SnSb₂S₂Te₂ in R3m, #160, +2.4% uniaxial deformation along [1-100] by LDA => volume 26.7 Å^3/atom